Calculated properties

Within RPBE on rescaled r²SCAN geometries, cleavage on the (10-10) plane of Zn (space group P63/mmc) (cut between atomic planes 1.51 Å apart) (remark: not checked against measurements; may depend on the slab's thickness) is found to have a relaxed work of separation W_sep in the 1×1 surface cell (both surfaces combined) of 1.164 J/m^2.

Within HISS, O-site S complexed with a missing O atom (S_O–v_O) in alpha-quartz SiO2 (total magnetic moment 1 μB for q = +1 and 0 μB for q = 0, metastable configuration at q = 0) (remark: one charge is never the lowest (negative U); this method missed its lab check) is found to have a trap level Et − Ev (0/+) of 5.70 eV and a trap depth Ec − Et (0/+) of 3.27 eV.

Within ωB97M-V//ωB97X-D3(BJ), the gas-phase electron-impact dissociative ionization SnCl(OH)2 + e⁻ → OH⁺ + SnCl(OH) + 2e⁻ (remark: not checked against measurements) is found to have a thermochemical threshold at 0 K of 14.72 eV.

Within DFT-r2SCAN, tetragonal (P42/nmc) HfO2 doped with 6.25 at.% Ce (cation basis) (lattice-matched to the polar phase's (111) plane under +1% biaxial strain, own minimum-energy orientation, cation disorder from a single Hf30Ce2O64 SQS) (remark: the same calculation in r2SCAN+rVV10 missed its lab check; the tetragonal cell is distorted, and is tetragonal only on average) is found to have an energy relative to the polar orthorhombic Pca2_1 film of 56.9 meV per formula unit.

Within DFT-r2SCAN, a Zn atom (bonded to 3 O; 3.60 Å from the defect) at an O vacancy (charge 0; the missing O was bonded to 3 In; nearest metals In at 1.8 Å, In at 1.9 Å, In at 2.3 Å, Ga at 3.2 Å and Zn at 3.6 Å) in InGaZnO4 (amorphous, low density, 4.75 g/cm³) (remark: not checked against measurements; a learned potential made the glass; with the core hole its sign may differ) is found to have an initial-state Zn 1s core-level shift (CLS) from the mean Zn binding energy in the defect-free film of 0.61 eV and an initial-state ΔBE(Zn 1s) vs. the same atom without the defect of 0.02 eV.

Within r²SCAN+rVV10, a shorted capacitor of wurtzite Al0.67Sc0.33N (0001) between Zr-ended ZrN(111) electrodes (8 cation planes thick, ordered alloy with zigzag chains of the rarer cation, rock-salt ZrN strained to fit the film, abrupt single-domain model, at the interface that the polarization points toward) (remark: not checked against measurements) is found to have a film–electrode spacing, measured from the outermost cations to the first electrode plane of 2.38 Å, an electrode rumpling (first atomic layer) of 0.02 Å, an areal charge density σ of the nearer electrode half from Bader analysis of 4.05 e/nm², a Bader atomic charge averaged over the film's outermost N atoms of -2.25 e and a greatest out-of-plane protrusion of the film's N atoms past its interfacial cation layer of -0.43 Å.

The metal atom (of those within 4 Å) whose 1s level changes most at interstitial H (charge +1) in amorphous In-Ga oxide (In:Ga = 3:1) was studied in LAK on r²SCAN geometries (remark: such values missed their lab check, which had only other elements; a learned potential made the glass; some sites include a lasting rearrangement of the glass), where its 12-site mean of the magnitude of C_Q = eQV_zz/h for In-115 where the atom in question is In equals 173 MHz, its unsigned quadrupolar coupling C_Q of the ¹¹⁵In nucleus, lowest value among 12 sites where the species is In equals 54 MHz, its max abs(C_Q) for ¹¹⁵In over 12 sites where that atom is In equals 326 MHz, its spread (1 s.d.) in the absolute value of the nuclear quadrupole coupling constant C_Q of ¹¹⁵In among 12 sites where the atom is indium equals 79 MHz, its mean magnitude of the ¹¹⁵In quadrupolar coupling constant C_Q over the 4 sites coordinated by 5 O equals 109 MHz and its mean magnitude of the ¹¹⁵In quadrupolar coupling constant C_Q over the 7 sites coordinated by 6 O equals 218 MHz.

Within B2GP-PLYP-D3(BJ)//ωB97X-D3(BJ), the IrH2 + Cl channel of gas-phase IrH2Cl dissociation (remark: not checked against measurements) is found to have a BDE at 0 K of 3.41 eV.